DFT results

| formula | case | method | remark | result |
|---|---|---|---|---|
| CH₃CH₂CH₃* dissociation to CH₃CH₂CH₂* + H* on the Ti₅Si₃(0001) surface exposing both Si and Ti | - | r²SCAN+rVV10//rev-vdW-DF2 | not checked against measurements; run without spin, with rev-vdW-DF2's change with spin added; the program warned about an electronic state | ΔE of reaction with adsorbates at infinite separation -1.99 eV |
| otherwise bare GaN(101̄0) surface under +1.5% biaxial strain | reaction H* + H* → H2(g) (recombinative desorption) at two bonded surface atoms (Ga-H and N-H), 1.35 nm² cell | rev-vdW-DF2//r²SCAN+rVV10 | not checked against measurements | reaction energy to the separated products 1.72 eV; reaction energy to the adsorbed products, before desorption 1.62 eV; desorption energy of the volatile product 0.10 eV |
| CHCCC* dissociation to CCCC* + H* on the RuAl(110) surface exposing both Al and Ru | - | optB88-vdW//rev-vdW-DF2 | not checked against measurements | ΔE of reaction with adsorbates at infinite separation -0.04 eV |
| reaction ScI3* + SiH3* → ScI2* + SiH3I* on Sc/Si-terminated ScSi(010) (axes c < a < b) | - | optB88-vdW//rev-vdW-DF2 | this method puts whole depositions too far uphill; a pose with a barely broken bond is lower | ΔE of reaction with adsorbates at infinite separation 1.69 eV |
| SiH₃Cl(ad) → SiH₂Cl(ad) + H(ad) on NiSi(111) (Ni/Si-terminated) with dmap precoverage 1.9 nm⁻² | 1.54 nm² cell, dmap: 1-dimethylamino-2-propoxide | RPBE//rev-vdW-DF2 | not checked against measurements; the layer rearranges into a lower form than its reference; the layer has a lower arrangement that the search missed | ΔE of reaction with adsorbates at infinite separation -1.10 eV |
| β2 phase of the otherwise clean GaAs(001)-(2×4) surface | reaction PH2* + H* → PH* + H2(g) (elimination from an adsorbed fragment; the group's H leaves with the other site's H) at a threefold atom at the trench's edge and the dimer atom that it bears (Ga-PH2 and As-H), 2.55 nm² cell | RPBE//r²SCAN+rVV10 | not checked against measurements; the path's product lies well above the lowest | reaction energy to the separated products 1.23 eV; reaction energy to the adsorbed products, before desorption 1.25 eV; desorption energy of the volatile product -0.03 eV |
| N abstraction from N₂O* forming NO* and N* on Rh(111) functionalized with 1.9 acac per nm² | 1.57 nm² cell, acac: acetylacetonate | rev-vdW-DF2 | not checked against measurements | ΔE of reaction with adsorbates at infinite separation -1.95 eV |
| bare Ge(100), with buckled dimers (p(2×2)) | reaction Sn(NMe2)4 → Sn(NMe2)3* + NMe2* (dissociative adsorption), 1.28 nm² cell | rev-vdW-DF2//r²SCAN+rVV10 | not checked against measurements | reaction energy relative to the separated reactants -3.27 eV; reaction energy relative to the separated reactants, product at the best site found -3.63 eV |
| the reaction cyclo[CCHCHCHCH]* → CHCHCHCCH* on Co/Si-terminated CoSi2(110) | - | r²SCAN+rVV10//rev-vdW-DF2 | not checked against measurements | ΔE of reaction with adsorbates at infinite separation -0.64 eV |
| AlH₃Cl* → AlH₂Cl* + H* step on the (101) face of Al/Cu-terminated θ-CuAl₂ | - | RPBE//rev-vdW-DF2 | this method puts whole depositions too far uphill | ΔE of reaction with adsorbates at infinite separation -0.51 eV |
| reaction TaH(Cp)* → TaH* + (Cp)* on N-terminated ε-TaN(10-11) | - | optB88-vdW//rev-vdW-DF2 | this method puts whole depositions too far uphill | ΔE of reaction with adsorbates at infinite separation 1.13 eV |
| CH₂NH(ads) → CH₂(ads) + NH(ads) on Ni₂Al₃(101̄1) with Al termination | - | r²SCAN+rVV10//rev-vdW-DF2 | not checked against measurements | ΔE of reaction with adsorbates at infinite separation -0.91 eV |
| the reaction SiCl2OCH3* → SiClOCH3* + Cl* on Si-terminated HfSi(210) (axes b < c < a) | - | RPBE//rev-vdW-DF2 | not checked against measurements | ΔE of reaction with adsorbates at infinite separation -0.11 eV |
| bare wurtzite ZnO(10-10) | etch step *ZnCl + HCl(g) → *ZnCl-Cl + H (on 1 O), where Cl is shared with Zn (HCl splitting its H-Cl bond; once the site has reacted with 1 HCl), 1.34 nm² cell | rev-vdW-DF2//r²SCAN+rVV10 | not checked against measurements | reaction energy from separated reactants to product -1.81 eV |
| vitreous As₂Se₃ | reaction Se-Se + HCl → Se-Cl + H-Se of one molecule with one Se-Se bond, at one 2.33 Å bond picked as typical, with the attacked Se bonded to 1 Se and 1 As, and the leaving Se to 1 Se and 1 As at an angle of 108° to the bond | r²SCAN+rVV10 | this method missed its lab check on reaction energies; a learned potential made the glass; includes a settling of the glass itself | reaction energy ΔE referenced to the isolated molecule and the bare glass, negative if favorable 0.22 eV |
| the reaction Zr(CH3)* + H* → Zr* + CH4* on Al-terminated D023-ZrAl3(110) | - | r²SCAN+rVV10//rev-vdW-DF2 | this method puts whole depositions too far uphill | ΔE of reaction with adsorbates at infinite separation 0.30 eV |
| elementary step SiCH₃* + H* → CH₄* + Si* on Mo₅Si₃(110) with Si termination | - | r²SCAN+rVV10//rev-vdW-DF2 | not checked against measurements | ΔE of reaction with adsorbates at infinite separation 0.96 eV |
| surface reaction CH₃C* → CH₂C* + H* over η2-CuAl(001) (Al/Cu termination, b < c < a setting) | - | r²SCAN+rVV10//rev-vdW-DF2 | not checked against measurements | ΔE of reaction with adsorbates at infinite separation 0.75 eV |
| Langmuir–Hinshelwood step Zn(C₂H₅)₂* + WF₆* → Zn(C₂H₅)₂F* + WF₅* on W(110) | - | optB88-vdW//rev-vdW-DF2 | this method puts whole depositions too far uphill; an adsorbed state has a lower form, perhaps behind a barrier; an adsorbate has partly split | ΔE of reaction with adsorbates at infinite separation -1.68 eV |
| hydroxylated tetragonal SrTiO₃(001), SrO-terminated, with 3.3 OH bridging two Sr and 3.3 lattice OH per nm² | etch step *Ti + *OH + HF(g) → *Ti-F + H2O(g) (HF turning OH into H2O, with its F going to Ti), 1.21 nm² cell | HSE06-D3(BJ)//r²SCAN+rVV10 | not checked against measurements; the surface is metastable, as it has a lower form | overall reaction energy, separated reactants to separated products -0.22 eV |
| amorphous Zn2SiO4 | reaction Si-O + NH3 → Si-NH2 + H-O of one molecule with one Si-O bond, at one 1.64 Å bond picked as typical, with the attacked Si bonded to 4 O, and the leaving O to 1 Si and 2 Zn at angles of 121° and 125° to the bond | rev-vdW-DF2 on r²SCAN+rVV10 geometries | the same calculation in r2SCAN+rVV10 missed its lab check on reaction energies; a learned potential made the glass; other bonds change too; the search is unsure in glasses with a metal | reaction energy ΔE referenced to the isolated molecule and the bare glass, negative if favorable 1.41 eV |
| amorphous Si₃₀B₈O₇₂ (borosilicate glass, 4 B : 15 Si) | reaction Si-O + H2 → Si-H + H-O of one molecule with one Si-O bond, at one 1.62 Å bond picked as typical, with the attacked Si bonded to 4 O, and the leaving O to 2 Si at an angle of 136° to the bond | PBE0-D3(BJ) on r²SCAN+rVV10 geometries | the same calculation in r2SCAN+rVV10 missed its lab check on reaction energies; the glass is a bond-switching model | reaction energy ΔE referenced to the isolated molecule and the bare glass, negative if favorable 1.21 eV |
| Si(110), with one H on each top Si atom | etch step (*Si)(*SiH)Si(OH)2 + H2O2(g) → (*Si)Si(OH)3 + *SiH(OH) (H2O2 breaking the Si-Si chain bond; once the site has reacted with 1 H2O), 1.25 nm² cell | r²SCAN+rVV10 | not checked against measurements | reaction energy from separated reactants to product -4.67 eV; reaction energy at the most favourable site found (product relative to separated reactants) -4.85 eV |
| CH₄(ads) → CH₃(ads) + H(ads) on the Ir(100) surface | - | optB88-vdW//rev-vdW-DF2 | not checked against measurements | ΔE of reaction with adsorbates at infinite separation -0.26 eV |